DFT results

* SnSi₃CGe₃ in Cm, (010) surface plane, slab thickness = 11.4 Å: PET-OMAD-S (machine-learned potential) surface formation energy 1.07 J/m²
* CsAg3S2 in C2/m, (100) surface, 7.3 Å film: r²SCAN surface formation energy 0.47 J/m²
* ZrO2 in P42/nmc, (100) surface, 10.8 Å film: PBEsol (remark: doubtful: the cells may differ in a second way, such as a distortion that only some of them made, so their differences needn't come from the stated change) surface formation energy 1.17 J/m² [experiment: ZrO2 (tetragonal, P42/nmc): mean surface energy 0.9 J/m² (powder, nanostructure, surface enthalpy, nanocrystalline, area from XRD crystallite size, oxide melt solution calorimetry)]
* B2 FeAl, (110) surface plane, slab thickness = 10.2 Å: MEAM (force field) surface formation energy 1.67 J/m²